First-principles data

With DFT (LDA), we obtain for CaTiH5 (space group Imma) a total magnetic moment per atom of 0.00 μB per atom.
Calculations on NbZrVS6 (space group P3m1) with rev-vdW-DF2 yield a total magnetic moment per atom of 0.12 μB per atom.
With DFT-PBEsol, we obtain for Rh5Fe (space group No. 123) a total magnetic moment per atom of 0.00 μB per atom.
Calculations on Co3Ni3Cu (space group No. 8) (same cell size and shape as Co3Pt3Cu) with DFT-PBEsol yield a total magnetic moment per atom of 1.06 μB per atom.